{"formula": "polar orthorhombic (Pca21) Hf0.5Zr0.5O2 with Si on 3.12% of the cation sites", "case": "stress-free, single Zr16Hf15SiO64 special quasirandom structure, collective polarization reversal through the nonpolar tetragonal intermediate", "xc": "PBEsol", "remark": "not checked against measurements", "polarisation switching barrier [meV per formula unit]": 28.9, "end-point energy difference of the switching path (final minus initial) at fixed dopant arrangement [meV per formula unit]": -1.0, "Psp (half the switching charge along c) [μC/cm2]": 50.7}
{"formula": "hydroxylated α-cristobalite SiO2(101) with 4.9 single silanols per nm²", "case": "reaction O-SiMe3* + SiH2Cl2 → O-SiH2Cl* + SiMe3Cl (inhibitor's displacement; following O-H* + SiMe3(NMe2) → O-SiMe3* + HNMe2; the grafted Si is bonded to one O of the surface), slab model with a 1.63 nm² lateral cell", "xc": "transition-state theory on rev-vdW-DF2//r²SCAN+rVV10", "remark": "not checked against measurements", "log10 of the reaction rate per free site in s⁻¹ from the gas at 1 Torr and 100 °C": -25.4, "log10 of the reaction rate per free site in s⁻¹ from the gas at 1 Torr and 200 °C": -20.2, "log10 of the reaction rate per free site in s⁻¹ from the gas at 1 Torr and 300 °C": -16.7, "log10 of the reaction rate per free site in s⁻¹ from the gas at 1 Torr and 400 °C": -14.3, "common logarithm of the rate constant in s⁻¹ for the adsorbed reactant to cross the barrier at 100 °C": -18.6, "common logarithm of the rate constant in s⁻¹ for the adsorbed reactant to cross the barrier at 200 °C": -12.5}
{"formula": "H2O2 adsorbed on the clean α-Al2O3(0001) surface", "case": "adsorbed without dissociation, 0.73/nm²", "xc": "r²SCAN+rVV10", "E_def(surface) [eV]": 0.22, "adsorbate deformation energy [eV]": 0.07, "interaction energy between the deformed adsorbate and the deformed surface [eV]": -1.89, "nonlocal correlation contribution to the adsorption energy (dispersion) [eV]": -0.16, "adsorption-induced change in zero-point energy [eV]": 0.08, "highest harmonic wavenumber of the adsorbate [cm^-1]": 3624}
{"formula": "aqueous conversion of [Cu(C3H2O4)(H2O)3] (square pyramidal, doublet, ligand bound by 2 carboxyl O) to [Cu(C3H2O4)(H2O)4] (octahedral, doublet, ligand bound by 2 carboxyl O)", "case": "balanced by liquid water; ligand, in any protonation state: malonate", "xc": "ωB97M-V/SMD//B3LYP-D4 with no outer waters", "remark": "not checked against measurements", "standard Gibbs free energy change at 25 °C [kJ mol⁻¹]": 2.9}
{"formula": "antipolar Pbca-ZrO2 with 6.25% of the host cations replaced by cerium", "case": "in-plane cell vectors of the polar phase's (001) plane scaled by -1% biaxial strain, own orientation of lowest energy, one special quasi-random Zr30Ce2O64 cell", "xc": "HSE06 on r²SCAN+rVV10 geometries", "remark": "not checked against measurements", "relative energy (polar Pca2_1 film = 0) [meV per formula unit]": -8.7}
{"formula": "gaseous SnEtCl2⁺", "case": "singlet, cation of: dichloro(ethyl)tin", "xc": "ωB97X-D3(BJ)", "zero point energy (ZPE) [eV]": 1.856}
{"formula": "unsupported 8-cation-layer ZrO2 (100) slab cleaved from the tetragonal P42/nmc phase", "case": "indexed in a 3.6 × 3.6 × 5.2 Å basis, double-sided H2O adsorption, 4 per side per 37 Å² cell", "xc": "r²SCAN on r²SCAN+rVV10 geometries", "remark": "the same calculation in r2SCAN+rVV10 missed its lab check; rough, as the bare film leaves this phase", "ΔE_ads per H2O vs. the bare slab (exothermic if negative) [eV]": -1.056}
{"formula": "*NbBr3 → *NbBr2 + *Br on NbSi2(10-12) (Si-terminated)", "xc": "harmonic transition-state theory on optB88-vdW//rev-vdW-DF2", "remark": "the same calculation in rev-vdW-DF2 missed its lab check on barriers; the surface itself rearranges", "log10 of the rate constant of the forward reaction in s⁻¹ at 200 °C": 8.8, "log10 of the rate constant of the forward reaction in s⁻¹ at 300 °C": 9.5, "log10 of the rate constant of the forward reaction in s⁻¹ at 400 °C": 10.0, "log10 of the reverse reaction rate per site in s⁻¹ at unit coverages and 300 °C": 9.0}
{"formula": "Se–Kr pair (neutral atoms, isolated)", "case": "lowest electronic state identified", "xc": "scalar-relativistic r²SCAN", "HOMO energy at 2.2 Å [eV]": -5.42, "HOMO energy at 2.4 Å [eV]": -5.56, "HOMO energy at 2.6 Å [eV]": -5.60, "HOMO energy at 2.8 Å [eV]": -5.70, "HOMO energy at 3 Å [eV]": -5.79, "HOMO energy at 3.25 Å [eV]": -5.86}
{"formula": "rearranged model of OH-containing a-InGaZnO4 with HF adsorbed at an areal density of 1.7 nm⁻²", "case": "periodic surface cell, 1.16 nm² in area", "xc": "r²SCAN+rVV10", "remark": "a rebuilt layer, which a real surface needn't reach; one patch of a glass that a learned potential made", "change in the vacuum level from the unmodified surface, with potentials aligned deep in the slab [eV]": 0.01}
{"formula": "first transition state in the aqueous cleavage of the Si-O bond of Si(OH)3-OZr(OH)3 (a cluster model of a silicate of Zr) by HF2⁻", "case": "3 further explicit waters, etchant at 1 mol/L, associative path; at this point: Si-F forms", "xc": "B3LYP-D4/C-PCM", "Si(central)–O(leaving) bond length [Å]": 1.637, "imag. freq. (abs. value) [cm^-1]": 162, "forming Si–F bond distance [Å]": 2.092, "angle between the forming bond and the leaving-group bond [degrees]": 86}
{"formula": "H-covered Si(110)", "case": "reaction Si3H8(g) + H* → SiH3* + Si2H6(g) (exchange with a surface group; the molecule's Si atom gives one of its own H atoms to the leaving group, and takes the surface's) at a surface Si atom, 1.25 nm² cell", "xc": "HSE06-D3(BJ)//r²SCAN+rVV10", "remark": "not checked against measurements", "activation energy from the adsorbed state [eV]": 1.76, "transition state energy with respect to the isolated reactants [eV]": 1.26, "reverse barrier height with respect to the products in their adsorbed state [eV]": 1.79, "overall energy barrier including desorption (largest rise from any state to a later one) [eV]": 1.82}